rhombohedral BiCaO₃ (R3)
functional: r2SCAN
V/N: 15 Å³ per atom

trigonal FeGeSbO₆ (P-31c)
functional: HSE06
optical permittivity ε_opt: 4.50
refractive index n: 2.12
refractive index anisotropy (Δn): 0.057
reflectivity below the band gap: 0.129
electronic polarizability αe: 12.1 Å³ per formula unit

SrAsO3 (P1)
functional: r2SCAN
remark: signs depend on the cell's orientation
piezoelectric coefficient d11: -6.0 pC/N
piezoelectric coefficient d12: 2.9 pC/N
piezoelectric coefficient d13: 1.4 pC/N
piezoelectric coefficient d14: 9.3 pC/N
piezoelectric coefficient d15: -5.5 pC/N
piezoelectric coefficient d16: 0.0 pC/N

BaGe2P2 (P42mc)
functional: r2SCAN
frequency of the most intense Raman mode: 339 1/cm
percentage contribution of the strongest mode to the total integrated Raman intensity: 27
absolute Raman efficiency of the dominant peak: 4700 ×10⁻⁹ per cm per sr
combined scattering efficiency of all Raman-active modes: 17000 ×10⁻⁹ per cm per sr
mean ε∞: 10.85

orthorhombic Ba₃Pb₂B₃O₉Cl (C222₁)
functional: r2SCAN
remark: without LO-TO splitting
highest optical phonon frequency at Γ: 1279 1/cm

monoclinic AgBO₂ (Cc)
functional: r2SCAN
remark: without LO-TO splitting
highest optical phonon frequency at Γ: 1388 1/cm

Sr3Ta4O12 (Im-3)
functional: PBEsol+SOC
phonon cutoff energy: 110 meV

grossite Al₄CaO₇
functional: r2SCAN
remark: without LO-TO splitting
highest optical phonon frequency at Γ: 967 1/cm